Simulation summary

Calculations on Co7 Ni1 [Pmm2] (+0.75% biaxial strain in the (001) plane) with WC yield a net spin moment of 1.49 μB/atom. With MS2, we obtain for Co2 Fe2 Ni7 Ti1 [P-4m2] (on the lattice of MnFe2Co2Ni7) a net spin moment of 1.05 μB/atom. Calculations on Co1 Mn1 Ni2 [Pmm2] (-4.5% biaxial strain in the (001) plane) with DFT (PBEsol) yield a net spin moment of 0.97 μB/atom. Calculations on Nd1 Pd2 Si2 [I4/mmm] (+0.8% biaxial strain in the (001) plane) with DFT (r2SCAN) yield a net spin moment of 0.66 μB/atom. Calculations on O'3-NaNiO2 [C2/m] with SCAN yield a net spin moment of 0.25 μB/atom. Calculations on a sheet of W2ReS3Se3 with DFT (PBE) yield a net spin moment of 0.07 μB/atom. With RPBE, we obtain for B2 HgMn a net spin moment of 0.00 μB/atom. With DFT (PBE), we obtain for Co2 Ni2 Pt1 [R-3m] a net spin moment of 1.03 μB/atom. Calculations on Mn2SeTe [P-6m2] (+2.4% biaxial strain in the (0001) plane, other dimensions held) with DFT (PBE) yield a net spin moment of 0.00 μB/atom. With DFT-LDA, we obtain for Fe2 Se1 Te1 [P-6m2] a net spin moment of 0.71 μB/atom. Calculations on As1 Ni1 Ti1 [Pnma] with DFT (PBE) yield a net spin moment of 0.00 μB/atom. Calculations on Fe1 La1 Se3 [Pm-3m] with DFT (PBE) yield a net spin moment of 0.60 μB/atom. Calculations on Cs6 Ge2 Mn1 O8 [P-1] with PBE+U yield a net spin moment of 0.29 μB/atom. With RPBE, we obtain for Al1 Bi2 O6 Ru1 [R-3] a net spin moment of 0.10 μB/atom. With DFT (r2SCAN), we obtain for Co2 F9 K3 Mg1 [P4/mmm] a net spin moment of 0.00 μB/atom. With LDA (VWN), we obtain for Co3 Pt1 Rh1 [R3m] (+1.6% biaxial strain in the (0001) plane) a net spin moment of 1.15 μB/atom. Calculations on B1 Co6 Hf1 Zr1 [P4mm] with vdW-DF-cx yield a net spin moment of 0.29 μB/atom. Calculations on CrCl2 [Pnn2] (-2.4% biaxial strain in the (001) plane) with DFT (PBE) yield a net spin moment of 0.00 μB/atom. Calculations on ReMn3Zn4 [P4/mmm] with DFT (PBEsol) yield a net spin moment of 1.20 μB/atom. With PW91, we obtain for As2 Cl2 Cr1 Zn3 [Cmm2] (+6.75% shear strain between [010] and [001]) a net spin moment of 0.50 μB/atom. With DFT (PBEsol), we obtain for cubic CuRh2O4 (-1.5% uniaxial strain along [110]) a net spin moment of 0.11 μB/atom. With DFT (PBE), we obtain for Co3 Fe4 Pt1 [P4/mmm] (-1% biaxial strain in the (100) plane) a net spin moment of 2.14 μB/atom. Calculations on Nb1 O4 V1 [Cmmm] with AM05 yield a net spin moment of 0.31 μB/atom. With DFT (PBEsol), we obtain for Co1 Mn1 [Pm-3m] a net spin moment of 1.99 μB/atom.